Relaxed structures from a DFT study of an O vacancy holding one H in amorphous In-Ta oxide (In:Ta = 5:1)

They can include metastable forms and reference structures, such as a clean host or a free molecule. Learned potentials proposed many of the starting structures, and made any amorphous part.

A periodic cell (In50O100Ta10), relaxed in r2SCAN:
160
Lattice="12.7196 0 0 0 12.7196 0 0 0 12.7196" pbc="T T T"
O 0.223 9.198 0.028
O 5.356 5.946 0.259
O 5.269 10.76 0.276
In 3.902 2.108 0.423
In 7.257 4.899 0.384
In 8.888 8.421 0.397
O 9.962 10.22 0.403
Ta 3.381 11.395 0.379
In 10.457 3.008 0.711
O 3.068 4.145 0.833
O 7.383 11.837 0.775
O 8.372 3.241 1.002
O 12.289 2.164 1.137
O 3.637 7.978 1.07
O 8.615 6.404 1.153
O 5.686 2.251 1.406
O 6.924 8.65 1.379
O 9.715 0.819 1.527
In 7.527 1.256 1.517
In 1.232 3.352 1.464
O 2.386 10.329 1.496
O 3.755 0.09 1.604
In 3.688 5.865 1.683
In 0.112 10.136 1.843
O 12.085 6.999 1.894
O 0.152 12.279 1.916
In 6.644 10.564 2.271
O 6.677 4.873 2.466
O 10.498 4.158 2.606
In 10.305 6.363 2.709
In 7.325 7.115 2.842
O 9.417 8.349 2.767
O 2.172 1.999 2.88
In 11.01 0.007 3.063
In 3.159 8.897 3.081
O 11.166 10.461 3.078
O 0.783 4.444 3.207
O 4.802 10.261 3.235
In 5.598 3.175 3.26
In 8.535 3.938 3.263
O 1.006 8.988 3.336
O 6.554 12.437 3.256
O 2.739 6.787 3.351
O 3.897 4.407 3.472
In 0.667 6.612 3.509
O 7.671 2.112 3.561
O 5.422 7.434 3.598
In 1.29 0.327 3.717
In 4.511 12.568 3.66
O 9.24 11.753 3.804
O 8.582 5.953 4.036
O 7.584 9.585 4.004
Ta 9.612 9.806 4.073
O 11.936 1.554 4.257
In 11.685 3.709 4.343
In 2.323 3.317 4.519
O 11.479 5.952 4.506
O 2.793 11.775 4.501
O 4.912 1.716 4.566
In 4.73 5.846 4.689
In 7.911 0.372 4.763
O 12.643 11.832 4.88
O 11.04 8.702 5.023
In 5.582 9.183 4.952
In 0.169 9.76 5.06
O 6.253 4.424 5.188
O 3.391 8.897 5.297
O 9.66 3.735 5.353
O 0.571 7.388 5.554
O 1.734 1.443 5.679
O 0.66 3.974 5.786
In 8.138 5.265 6.024
O 9.255 10.201 6.025
O 9.63 0.639 6.123
Ta 11.335 7.006 6.212
O 6.542 7.788 6.2
O 3.539 3.244 6.273
O 5.271 10.666 6.342
In 12.383 0.608 6.356
In 5.811 2.625 6.365
O 9.441 7.02 6.401
O 3.923 6.125 6.521
In 3.158 10.85 6.45
O 6.903 0.769 6.553
In 2.291 7.584 6.662
O 1.284 9.802 6.861
In 8.224 8.683 6.97
O 4.048 0.107 7.116
In 9.512 2.488 7.088
Ta 2.794 1.491 7.327
O 11.732 2.432 7.339
O 7.607 3.541 7.302
O 11.478 5.353 7.269
In 9.43 11.759 7.504
Ta 0.101 4.063 7.609
O 11.767 8.045 7.739
O 11.553 11.776 7.695
In 5.986 12.008 7.717
In 5.481 6.984 7.844
O 1.387 0.276 7.869
O 1.493 5.726 7.897
In 3.393 4.581 7.987
O 7.443 6 7.956
O 4.698 2.441 8.223
O 1.83 3.028 8.203
O 3.605 8.079 8.179
O 7.669 10.725 8.193
In 12.543 9.913 8.403
O 3.291 10.758 8.816
O 9.359 3.388 9.05
O 5.185 5.219 8.954
O 8.55 8.377 8.984
O 5.812 8.687 9.036
O 9.659 0.45 9.081
Ta 7.732 4.646 9.248
O 12.697 3.923 9.592
O 10.826 9.648 9.646
In 11.617 0.038 9.689
O 6.163 0.16 9.679
O 3.201 1.245 9.653
O 6.867 2.761 9.749
In 10.363 7.546 9.69
Ta 3.864 9.164 9.757
O 9.287 5.663 9.889
In 2.048 12.195 9.884
Ta 5.159 1.801 9.994
In 1.332 6.324 9.989
O 1.955 8.376 10.049
Ta 7.327 9.521 9.951
O 0.32 11.062 10.036
O 2.762 4.732 10.193
In 8.667 1.759 10.334
O 11.997 6.405 10.287
In 1.695 2.827 10.416
O 0.446 1.104 10.482
In 10.87 4.339 10.514
O 5.61 10.497 10.485
O 6.957 5.043 10.993
In 4.683 5.281 11.028
O 4.346 7.577 10.993
O 8.013 11.042 10.976
O 4.684 3.071 11.329
O 10.306 2.43 11.399
O 7.363 8.402 11.489
O 3.272 10.035 11.513
In 11.438 10.001 11.566
Ta 6.333 11.917 11.686
O 4.862 0.465 11.777
O 10.466 7.918 11.845
O 11.28 12.213 11.775
O 7.72 0.777 11.885
O 2.046 12.232 12.077
O 1.393 6.484 12.191
In 2.142 8.408 12.257
O 1.912 2.173 12.428
O 11.28 4.753 12.526
In 12.05 6.677 12.533
In 0.283 0.643 12.624
In 5.478 8.144 12.657
In 9.37 12.132 12.666

A periodic cell (HIn50O99Ta10, charge +1), relaxed in r2SCAN:
160
Lattice="12.7196 0 0 0 12.7196 0 0 0 12.7196" pbc="T T T"
In 5.505 8.172 0.097
O 5.284 5.946 0.213
O 5.17 10.582 0.308
Ta 3.434 11.46 0.292
In 7.218 4.909 0.352
In 8.912 8.395 0.463
O 10.039 10.182 0.471
O 2.898 4.212 0.707
In 3.616 2.113 0.789
In 10.414 2.92 0.769
O 7.296 11.795 0.788
O 8.315 3.226 0.948
In 0.879 3.56 1.134
O 2.394 10.143 1.118
O 12.186 1.961 1.187
O 8.605 6.376 1.168
O 3.672 7.884 1.255
O 9.645 0.759 1.461
In 7.452 1.246 1.482
O 6.955 8.62 1.51
O 5.528 2.117 1.558
In 3.604 5.812 1.706
O 3.325 12.694 1.69
In 0.011 9.953 1.774
O 0.154 12.114 1.831
O 12.067 7.118 1.918
In 6.612 10.544 2.316
O 6.649 4.85 2.446
O 10.455 4.222 2.524
O 2.131 2.14 2.598
In 10.268 6.428 2.727
O 9.379 8.379 2.821
In 11.088 0.027 2.911
In 7.247 7.031 2.89
O 0.685 4.492 3.064
In 3.194 8.824 3.125
O 11.244 10.344 3.195
In 8.526 3.966 3.254
O 1.062 8.994 3.322
O 4.799 10.222 3.291
O 6.605 12.403 3.307
In 1.558 0.27 3.378
In 5.658 3.115 3.372
O 3.928 4.334 3.405
O 7.737 2.102 3.506
In 0.635 6.623 3.546
O 2.729 6.682 3.508
O 5.424 7.42 3.776
O 9.346 11.759 3.803
O 11.752 1.661 4.127
O 8.547 5.957 4.071
O 7.57 9.668 4.106
Ta 9.55 9.835 4.15
In 2.209 3.419 4.299
In 11.626 3.763 4.291
In 4.768 12.344 4.258
O 11.411 5.965 4.486
O 2.818 11.813 4.571
In 4.597 5.793 4.735
O 0.02 11.98 4.662
In 7.976 0.404 4.755
O 5.231 1.635 4.764
In 0.036 9.896 4.904
O 10.987 8.679 5.134
In 5.555 9.206 5.06
O 6.202 4.449 5.234
O 1.83 1.511 5.317
O 9.614 3.784 5.321
O 3.365 8.925 5.312
O 0.523 7.255 5.611
O 0.663 4.012 5.698
In 11.947 0.606 6.022
O 9.758 0.739 6.04
In 8.063 5.239 6.064
O 9.262 10.241 6.101
O 5.106 11.06 6.052
O 3.569 3.364 6.227
Ta 11.287 6.989 6.224
O 6.523 7.951 6.395
In 5.726 2.68 6.548
O 9.369 6.95 6.504
In 2.959 10.801 6.478
O 3.897 6.193 6.594
In 2.249 7.614 6.646
O 7.295 0.263 6.746
O 1.104 9.744 6.737
Ta 2.708 1.529 6.969
In 9.565 2.559 7.066
In 8.29 8.715 7.093
O 4.489 0.893 7.24
O 11.77 2.391 7.2
O 11.433 5.277 7.228
O 7.614 3.411 7.295
Ta 0.091 4.042 7.539
O 11.439 11.789 7.548
In 9.119 11.923 7.464
O 1.855 12.645 7.534
O 11.695 7.928 7.831
In 5.417 7.052 7.921
In 5.797 11.939 7.863
In 3.338 4.61 8.034
O 1.444 5.658 7.958
O 3.588 8.445 8.009
O 1.801 2.827 8.053
O 7.2 5.789 8.064
In 12.348 9.912 8.248
O 7.522 10.597 8.271
O 4.894 3.185 8.581
O 3.753 11.002 8.568
O 9.479 3.37 9.028
O 9.66 0.401 9.113
O 8.509 8.27 9.101
Ta 7.834 4.555 9.349
O 4.444 5.912 9.299
O 5.739 8.623 9.252
O 12.669 3.743 9.477
O 10.772 9.619 9.646
In 11.633 12.632 9.572
In 10.385 7.484 9.743
Ta 3.843 9.306 9.708
In 2.167 12.152 9.698
O 6.055 0.259 9.82
O 3.294 1.28 9.797
O 0.38 11.027 9.809
O 7.038 2.747 9.861
Ta 5.118 1.964 10
O 9.349 5.591 10.045
In 1.435 6.334 10.04
O 2.029 8.444 10.016
Ta 7.316 9.48 10.053
O 0.551 0.897 10.35
O 2.594 4.527 10.3
In 8.751 1.719 10.384
In 1.646 2.682 10.366
O 12.06 6.312 10.355
O 5.643 10.556 10.515
In 11.027 4.328 10.58
O 6.881 5.041 10.954
O 8.041 11 11.037
O 3.043 10.72 11.104
In 4.51 5.061 11.172
O 4.159 8.236 11.316
O 10.319 2.538 11.449
O 4.77 2.958 11.543
In 11.408 9.97 11.534
O 7.36 8.389 11.622
Ta 6.276 11.948 11.71
O 11.242 12.173 11.689
O 7.69 0.755 11.911
O 10.485 7.839 11.89
O 4.693 0.227 12.091
O 1.528 6.596 12.194
In 2.243 8.542 12.284
H 1.785 12.22 12.326
O 1.776 2.114 12.413
In 0.256 0.536 12.599
In 12.173 6.691 12.57
O 0.197 9.113 12.64
In 9.314 12.036 12.645
O 11.897 4.545 12.656

A periodic cell (HIn50O99Ta10, charge +1), relaxed in HSE06:
160
Lattice="12.7196 0 0 0 12.7196 0 0 0 12.7196" pbc="T T T"
In 5.49 8.155 0.099
O 5.271 5.926 0.187
Ta 3.436 11.47 0.234
O 5.17 10.608 0.29
In 7.213 4.905 0.352
In 8.867 8.372 0.463
O 9.922 10.175 0.458
In 3.591 2.111 0.809
In 10.402 2.929 0.759
O 2.868 4.196 0.761
O 7.264 11.835 0.796
O 8.306 3.228 0.957
O 12.167 1.96 1.15
In 0.861 3.543 1.14
O 2.417 10.141 1.073
O 8.578 6.372 1.18
O 3.678 7.861 1.273
O 9.636 0.755 1.454
In 7.442 1.26 1.474
O 6.927 8.612 1.516
O 3.296 0.004 1.593
O 5.511 2.112 1.567
In 3.594 5.801 1.706
In 0.113 10.031 1.804
O 12.071 7.045 1.937
O 0.171 12.158 1.872
In 6.6 10.554 2.306
O 6.638 4.84 2.439
O 10.442 4.215 2.527
O 2.117 2.13 2.611
In 10.262 6.428 2.748
O 9.384 8.369 2.838
In 11.083 0.048 2.896
In 7.236 7.017 2.886
O 0.672 4.471 3.071
In 3.222 8.799 3.142
In 8.518 3.961 3.239
O 11.267 10.343 3.182
O 1.101 9.026 3.336
O 4.811 10.202 3.297
O 6.606 12.392 3.335
In 1.555 0.287 3.421
In 5.655 3.116 3.37
O 3.929 4.335 3.428
O 7.742 2.096 3.498
O 2.719 6.672 3.504
In 0.634 6.598 3.555
O 5.443 7.41 3.812
O 9.389 11.772 3.823
O 11.741 1.654 4.132
O 8.534 5.943 4.058
O 7.592 9.699 4.077
Ta 9.567 9.838 4.142
In 2.202 3.424 4.29
In 11.62 3.758 4.288
In 4.803 12.363 4.31
O 11.412 5.961 4.492
O 2.855 11.835 4.551
In 7.995 0.398 4.747
In 4.6 5.789 4.747
O 0.045 11.986 4.705
O 5.26 1.659 4.779
In 0.035 9.903 4.9
O 11.003 8.685 5.128
In 5.581 9.221 5.059
O 6.21 4.47 5.232
O 1.905 1.536 5.316
O 9.614 3.794 5.311
O 3.389 8.934 5.323
O 0.536 7.241 5.612
O 0.667 4.006 5.693
In 11.905 0.593 6.03
O 9.749 0.758 6.065
In 8.07 5.24 6.053
O 9.256 10.221 6.092
O 5.102 11.063 6.054
Ta 11.296 6.991 6.223
O 3.59 3.392 6.251
O 6.525 7.996 6.425
In 5.721 2.727 6.548
O 9.378 6.945 6.488
In 2.953 10.82 6.456
O 3.899 6.208 6.593
In 2.264 7.636 6.625
O 7.32 0.188 6.72
O 1.108 9.749 6.721
Ta 2.749 1.558 6.975
In 9.576 2.588 7.044
In 8.312 8.703 7.108
O 4.525 0.913 7.243
O 11.774 2.4 7.175
O 11.458 5.287 7.22
O 7.615 3.414 7.274
Ta 0.104 4.041 7.531
In 9.12 11.915 7.468
O 1.905 12.662 7.496
O 11.41 11.768 7.552
O 11.682 7.945 7.814
In 5.417 7.062 7.921
In 5.809 11.933 7.855
O 1.801 2.837 8.046
In 3.336 4.629 8.044
O 1.445 5.644 7.977
O 3.559 8.408 8.05
O 7.208 5.784 8.058
In 12.357 9.905 8.247
O 7.521 10.585 8.286
O 3.752 10.981 8.538
O 4.882 3.187 8.59
O 9.465 3.352 9.004
O 8.533 8.296 9.119
O 9.663 0.344 9.157
Ta 7.842 4.547 9.335
O 4.484 5.888 9.289
O 5.719 8.615 9.267
O 12.659 3.736 9.466
In 2.176 12.178 9.65
In 11.634 12.589 9.598
Ta 3.829 9.316 9.711
O 10.855 9.574 9.708
O 0.421 11.066 9.729
O 6.055 0.258 9.801
O 3.283 1.297 9.769
O 7.033 2.74 9.837
In 10.39 7.478 9.773
Ta 5.114 1.956 9.989
O 9.368 5.576 10.005
In 1.421 6.336 10.054
O 2.022 8.443 10.053
Ta 7.293 9.479 10.051
O 2.593 4.542 10.313
O 0.529 0.912 10.351
In 8.744 1.711 10.355
In 1.639 2.69 10.361
O 12.055 6.306 10.372
O 5.634 10.559 10.502
In 11.031 4.324 10.573
O 6.921 5.017 10.957
O 8.013 10.984 11.046
In 4.541 5.037 11.142
O 3.041 10.769 11.062
O 4.138 8.288 11.344
O 10.254 2.588 11.446
O 4.771 2.953 11.524
O 7.334 8.383 11.62
In 11.347 9.928 11.622
Ta 6.276 11.949 11.697
O 11.247 12.133 11.717
O 7.702 0.743 11.889
O 10.474 7.807 11.934
O 4.696 0.229 12.037
O 1.497 6.609 12.202
In 2.216 8.536 12.291
H 1.721 12.166 12.308
O 1.774 2.124 12.403
In 0.267 0.54 12.585
In 12.16 6.662 12.596
In 9.292 12.049 12.64
O 11.893 4.53 12.653
O 0.177 9.141 12.698

A periodic cell (In50O100Ta10), relaxed in HSE06:
160
Lattice="12.7196 0 0 0 12.7196 0 0 0 12.7196" pbc="T T T"
O 0.227 9.244 0.063
O 5.352 5.91 0.243
O 5.268 10.84 0.28
In 3.927 2.117 0.372
In 7.264 4.901 0.369
In 8.862 8.417 0.384
O 9.918 10.207 0.376
Ta 3.373 11.386 0.382
In 10.46 3.016 0.702
O 7.387 11.859 0.781
O 3.078 4.116 0.878
O 8.375 3.247 0.987
O 12.301 2.182 1.093
O 3.649 7.956 1.056
O 8.593 6.416 1.155
O 5.683 2.229 1.403
O 6.901 8.652 1.368
O 9.717 0.813 1.525
In 7.537 1.27 1.501
In 1.259 3.31 1.495
O 2.396 10.326 1.511
O 3.731 0.104 1.578
In 3.679 5.856 1.679
O 12.072 6.966 1.899
In 0.123 10.171 1.874
O 0.156 12.299 1.94
In 6.623 10.574 2.257
O 6.682 4.858 2.452
O 10.487 4.162 2.607
In 10.296 6.374 2.732
In 7.33 7.12 2.832
O 9.401 8.347 2.796
O 2.156 1.992 2.931
In 11 0.019 3.068
In 3.157 8.89 3.076
O 11.143 10.483 3.068
In 5.588 3.186 3.23
O 0.781 4.432 3.207
O 4.802 10.235 3.229
In 8.529 3.938 3.25
O 2.713 6.8 3.301
O 6.53 12.43 3.265
O 1.004 9.017 3.351
O 7.677 2.111 3.539
O 3.901 4.428 3.498
In 0.661 6.598 3.501
O 5.455 7.419 3.63
In 4.499 12.616 3.619
In 1.278 0.326 3.747
O 9.25 11.777 3.843
O 8.568 5.944 4.028
O 7.586 9.629 3.986
Ta 9.602 9.824 4.082
O 11.921 1.547 4.265
In 11.69 3.707 4.33
O 4.904 1.751 4.539
In 2.332 3.318 4.541
O 11.485 5.962 4.502
O 2.818 11.806 4.487
In 4.772 5.834 4.706
In 7.887 0.38 4.753
In 5.595 9.193 4.948
O 12.664 11.832 4.914
O 11.045 8.719 5.02
In 0.167 9.761 5.073
O 6.275 4.419 5.19
O 9.669 3.748 5.34
O 3.394 8.901 5.28
O 0.587 7.378 5.547
O 1.745 1.444 5.707
O 0.663 3.971 5.783
In 8.152 5.261 6.021
O 9.245 10.187 6.033
O 9.554 0.651 6.164
Ta 11.35 7.018 6.206
O 6.545 7.82 6.227
In 5.816 2.631 6.347
O 3.543 3.248 6.29
In 12.427 0.607 6.39
O 9.454 7.008 6.401
O 5.256 10.635 6.368
In 3.165 10.85 6.411
O 6.833 0.756 6.504
O 3.924 6.142 6.506
In 2.308 7.603 6.644
O 1.296 9.819 6.854
In 8.246 8.663 6.988
O 4.008 0.069 7.126
In 9.535 2.515 7.06
Ta 2.812 1.5 7.345
O 11.737 2.44 7.314
O 7.625 3.538 7.291
O 11.504 5.368 7.258
In 9.425 11.765 7.51
Ta 0.11 4.07 7.601
O 11.783 8.076 7.701
O 11.544 11.775 7.696
In 5.976 12.004 7.699
O 1.382 0.314 7.894
O 1.487 5.727 7.907
In 5.475 6.999 7.851
In 3.364 4.609 7.976
O 7.427 5.977 7.954
O 4.719 2.394 8.195
O 1.835 3.044 8.203
O 3.591 8.076 8.189
O 7.666 10.735 8.202
In 12.541 9.925 8.396
O 5.136 5.229 8.928
O 3.276 10.743 8.874
O 9.367 3.362 9.034
O 8.562 8.395 9
O 5.8 8.696 9.044
O 9.674 0.385 9.139
Ta 7.754 4.627 9.233
O 3.199 1.263 9.642
O 12.681 3.902 9.575
In 11.627 0.008 9.716
O 6.157 0.155 9.655
O 6.883 2.748 9.74
In 10.354 7.535 9.731
O 10.882 9.597 9.684
Ta 3.851 9.15 9.775
O 9.306 5.64 9.855
Ta 7.31 9.534 9.949
In 2.048 12.21 9.871
Ta 5.173 1.799 9.976
In 1.326 6.326 10.005
O 0.329 11.075 10.009
O 1.974 8.355 10.089
O 2.738 4.735 10.21
In 8.682 1.742 10.32
O 11.996 6.397 10.288
In 1.686 2.826 10.41
O 0.435 1.106 10.498
In 10.871 4.319 10.502
O 5.61 10.502 10.504
O 6.974 5.031 10.969
In 4.685 5.279 10.998
O 4.376 7.544 10.977
O 7.997 11.037 10.98
O 4.693 3.087 11.293
O 10.284 2.441 11.4
O 7.358 8.408 11.481
O 3.3 9.985 11.566
In 11.43 9.983 11.6
O 4.895 0.512 11.739
Ta 6.341 11.932 11.681
O 11.296 12.188 11.805
O 7.744 0.764 11.87
O 10.466 7.896 11.876
O 2.057 12.215 12.059
O 1.362 6.499 12.204
In 2.119 8.406 12.288
O 1.932 2.171 12.42
O 11.23 4.756 12.503
In 12.032 6.643 12.545
In 0.302 0.64 12.622
In 5.481 8.091 12.645
In 9.374 12.131 12.673

A periodic cell (In50O100Ta10), relaxed in r2SCAN:
160
Lattice="12.7196 0 0 0 12.7196 0 0 0 12.7196" pbc="T T T"
In 5.534 8.227 0.034
O 5.339 5.958 0.222
O 5.216 10.563 0.292
In 7.243 4.915 0.356
O 10.051 10.198 0.44
Ta 3.46 11.542 0.45
In 8.957 8.397 0.45
In 3.641 2.232 0.748
O 2.899 4.288 0.734
In 10.421 2.934 0.774
O 7.346 11.77 0.769
O 8.329 3.228 0.953
In 0.882 3.638 1.136
O 12.205 2.024 1.217
O 8.651 6.372 1.159
O 3.712 7.942 1.184
O 2.425 10.173 1.278
O 9.671 0.773 1.456
In 7.457 1.236 1.476
O 5.548 2.167 1.528
O 6.995 8.611 1.472
In 3.662 5.878 1.683
In 0.138 10.043 1.785
O 0.201 12.192 1.839
O 12.107 7.07 1.913
O 3.593 12.615 1.964
In 6.652 10.529 2.293
O 10.479 4.214 2.537
O 6.681 4.859 2.455
O 2.197 2.115 2.602
In 10.306 6.419 2.72
O 9.421 8.376 2.801
In 11.095 0.029 2.913
In 7.295 7.046 2.874
O 0.727 4.486 3.093
In 3.195 8.874 3.078
O 11.265 10.376 3.144
In 8.545 3.963 3.256
O 1.053 8.978 3.346
O 4.84 10.218 3.274
O 6.623 12.405 3.258
In 5.676 3.118 3.369
O 3.952 4.347 3.394
In 1.534 0.3 3.453
O 7.757 2.097 3.501
In 0.675 6.631 3.542
O 2.767 6.726 3.452
O 5.463 7.429 3.738
O 9.353 11.774 3.794
O 11.805 1.654 4.129
O 8.582 5.957 4.064
O 7.614 9.666 4.078
Ta 9.597 9.847 4.118
In 4.702 12.35 4.082
In 2.263 3.398 4.319
In 11.662 3.761 4.298
O 11.446 5.965 4.486
O 2.793 11.795 4.614
In 7.949 0.387 4.749
O 5.257 1.602 4.724
In 4.654 5.802 4.697
O 12.718 11.966 4.686
In 0.074 9.894 4.931
In 5.566 9.218 5.043
O 11.027 8.69 5.106
O 6.234 4.434 5.229
O 9.644 3.775 5.329
O 3.385 8.934 5.274
O 1.801 1.497 5.365
O 0.563 7.255 5.609
O 0.69 4 5.702
In 11.967 0.616 6.042
O 9.776 0.733 6.032
O 5.13 11.057 6.039
In 8.102 5.226 6.054
O 9.303 10.259 6.073
O 3.593 3.328 6.206
Ta 11.325 7 6.219
O 6.582 7.941 6.328
In 5.742 2.622 6.528
O 3.924 6.181 6.543
O 9.412 6.96 6.473
In 3.011 10.807 6.52
In 2.299 7.622 6.624
O 7.305 0.297 6.753
O 1.153 9.74 6.758
Ta 2.695 1.463 7.022
In 9.572 2.543 7.077
In 8.332 8.723 7.051
O 4.477 0.839 7.203
O 11.787 2.399 7.218
O 11.469 5.294 7.228
O 7.622 3.394 7.293
Ta 0.123 4.056 7.54
In 9.15 11.931 7.458
O 11.479 11.792 7.572
O 1.856 12.618 7.611
In 5.478 7.045 7.848
O 11.727 7.959 7.814
O 1.485 5.638 7.926
O 3.687 8.434 7.938
In 5.808 11.931 7.854
In 3.383 4.583 7.982
O 7.299 5.809 8.034
O 1.835 2.83 8.072
O 7.563 10.612 8.24
In 12.435 9.926 8.291
O 4.899 3.089 8.556
O 3.775 10.982 8.638
O 9.495 3.384 9.031
O 9.69 0.443 9.089
O 8.585 8.296 9.059
O 4.621 5.786 9.179
O 5.835 8.606 9.189
Ta 7.869 4.573 9.346
O 12.708 3.788 9.483
In 11.674 12.668 9.565
In 10.433 7.506 9.738
Ta 3.918 9.22 9.693
O 10.839 9.633 9.66
O 6.056 0.241 9.832
O 3.322 1.259 9.836
O 7.053 2.767 9.884
O 2.072 8.378 9.895
O 0.414 11.047 9.879
Ta 5.145 1.963 10.029
O 9.388 5.609 10.04
In 1.453 6.33 10.017
Ta 7.38 9.486 10.022
In 2.237 12.098 9.978
O 2.659 4.577 10.276
O 12.09 6.328 10.342
O 0.521 0.984 10.366
In 8.768 1.727 10.391
In 1.695 2.715 10.351
O 5.687 10.502 10.515
In 11.059 4.35 10.588
O 6.932 5.076 10.953
O 8.078 11.024 10.998
In 4.57 5.166 11.132
O 4.247 7.971 11.192
O 3.133 10.399 11.169
O 10.333 2.565 11.453
O 4.769 3.02 11.535
In 11.468 10.011 11.548
O 7.428 8.395 11.588
Ta 6.295 11.907 11.717
O 11.264 12.213 11.688
O 7.713 0.758 11.919
O 10.537 7.857 11.886
O 4.774 0.24 12.16
O 1.562 6.664 12.165
In 2.308 8.612 12.226
O 2.047 12.346 12.222
O 1.773 2.255 12.416
In 0.249 0.646 12.576
In 12.224 6.734 12.562
In 9.341 12.056 12.627
O 11.912 4.587 12.654
O 0.255 9.158 12.66

A periodic cell (HIn50O99Ta10, charge -1), relaxed in r2SCAN:
160
Lattice="12.7196 0 0 0 12.7196 0 0 0 12.7196" pbc="T T T"
In 7.187 4.897 0.332
O 10.202 10.179 0.3
O 5.225 10.649 0.258
In 9.008 8.395 0.443
Ta 3.483 11.501 0.371
In 3.663 2.146 0.673
O 3.054 4.329 0.674
O 7.37 11.788 0.717
In 10.371 2.886 0.756
O 12.168 1.948 1.044
In 0.907 3.553 1.09
O 2.378 10.145 1.068
O 8.22 3.287 1.239
O 8.536 6.341 1.225
O 3.801 7.867 1.279
O 9.616 0.776 1.436
In 7.406 1.23 1.472
O 5.516 2.175 1.543
O 7 8.617 1.466
In 12.71 9.933 1.703
In 4.01 5.785 1.82
O 12.107 7.042 1.915
O 0.195 12.11 1.905
O 3.515 12.572 1.901
In 6.62 10.53 2.244
O 6.134 5.1 2.283
O 2.141 2.122 2.494
O 10.538 4.162 2.496
In 10.265 6.356 2.643
O 9.392 8.324 2.805
In 7.203 7 2.856
In 11.052 12.689 2.871
O 0.706 4.47 3.031
In 3.211 8.8 3.12
O 11.216 10.335 3.123
O 6.559 12.413 3.186
In 8.67 3.796 3.348
O 1.065 8.98 3.263
O 4.811 10.201 3.254
In 1.475 0.295 3.4
In 5.632 3.155 3.358
O 3.877 4.315 3.501
In 0.674 6.599 3.526
O 2.78 6.682 3.529
O 7.62 2.085 3.578
O 9.285 11.709 3.7
O 5.454 7.432 3.877
O 11.836 1.614 4.032
O 8.461 5.781 3.987
In 4.638 12.36 4.022
O 7.556 9.645 4.054
Ta 9.541 9.797 4.1
In 2.183 3.394 4.243
In 11.673 3.742 4.29
O 11.392 5.972 4.447
O 2.731 11.769 4.525
In 7.909 0.322 4.683
O 5.054 1.631 4.682
O 12.675 11.912 4.705
In 4.578 5.797 4.808
In 0.059 9.839 4.878
O 10.974 8.692 5.082
In 5.557 9.253 5.083
O 1.829 1.517 5.247
O 6.182 4.416 5.18
O 9.69 3.697 5.318
O 3.354 8.953 5.308
O 0.511 7.299 5.58
O 0.635 3.986 5.665
O 9.722 0.684 5.865
In 11.881 0.585 5.965
In 8.055 5.173 6.049
O 9.206 10.22 6.048
O 5.071 11.138 5.975
O 3.533 3.399 6.239
Ta 11.262 6.998 6.193
O 9.324 6.928 6.374
In 2.937 10.859 6.437
In 5.739 2.622 6.478
O 6.447 8.013 6.494
In 2.258 7.659 6.631
O 7.216 0.354 6.656
O 3.908 6.22 6.668
O 1.101 9.757 6.744
Ta 2.702 1.6 6.909
In 9.51 2.42 7.123
In 8.285 8.668 7.064
O 4.468 0.963 7.24
O 11.759 2.341 7.159
O 7.624 3.371 7.182
O 11.437 5.305 7.168
In 9.04 11.938 7.355
Ta 0.046 4.026 7.521
O 11.326 11.773 7.548
O 1.861 12.707 7.485
O 11.581 8.03 7.763
In 5.742 12.014 7.818
O 1.409 5.678 7.88
O 1.731 2.838 8.012
O 7.145 5.773 8.047
O 3.574 8.49 8.043
In 3.316 4.631 8.071
In 5.381 7.043 8.063
O 7.461 10.704 8.201
In 12.327 9.954 8.252
O 4.94 3.292 8.502
O 3.753 11.082 8.51
O 9.55 0.762 8.691
O 9.519 3.419 9.005
O 8.627 8.523 9.082
O 5.752 8.692 9.276
In 11.522 0.129 9.41
O 12.523 3.721 9.423
Ta 7.96 4.622 9.352
O 4.251 5.997 9.46
O 9.514 5.779 9.662
Ta 3.835 9.437 9.707
O 0.399 11.227 9.669
In 2.226 12.286 9.665
O 5.963 0.359 9.796
O 3.306 1.416 9.794
O 7.085 2.795 9.828
In 1.487 6.506 9.885
In 10.429 7.652 9.92
O 11.046 9.637 9.926
Ta 5.186 2.143 9.964
O 2.013 8.611 10.03
Ta 7.314 9.63 10.002
O 2.388 4.51 10.17
O 0.481 0.937 10.345
In 1.547 2.684 10.335
O 12.176 6.445 10.338
O 5.621 10.679 10.45
In 8.847 1.745 10.454
In 11.031 4.56 10.586
O 8.004 11.198 10.921
O 7.268 5.114 10.988
O 3.04 10.869 11.09
O 10.445 0.399 11.222
O 4.183 8.418 11.321
In 3.912 5.149 11.44
O 4.764 3.119 11.501
In 12.01 10.479 11.537
O 9.744 3.282 11.589
O 7.455 8.559 11.58
Ta 6.246 12.076 11.679
O 7.484 0.937 11.924
O 1.813 6.527 12.021
O 10.396 7.398 12.036
O 4.662 0.324 12.186
In 2.341 8.505 12.345
O 1.798 2.185 12.387
H 2.095 12.551 12.462
In 0.245 0.431 12.569
O 12.115 4.568 12.591
In 12.343 6.704 12.553
O 0.248 8.881 12.635
In 9.334 11.988 12.569
O 5.335 6.045 12.683
In 5.609 8.177 12.714
